{"compound": "TaNb₂WO₈", "space_group": "P1̄, triclinic", "system": "uniaxial [010] strain of -2%", "method": "DFT-r2SCAN", "atomic volume [Å³/atom]": 11.5}
{"compound": "Nb₂MoRu₉", "space_group": "P4/mmm, tetragonal", "system": "(110)-plane biaxial strain: -4.5%", "method": "DFT-r2SCAN", "out-of-plane strain ε⊥ for the (110) orientation [%]": 3.879}